Crystal	Theory	Remark	Thermochemical threshold energy at 0 K [eV]
LiI⁺ + LiI⁻ pair formation from an isolated [LiI]2 molecule under electron impact	PBE0-D3(BJ)//ωB97X-D3(BJ)	not checked against measurements	9.36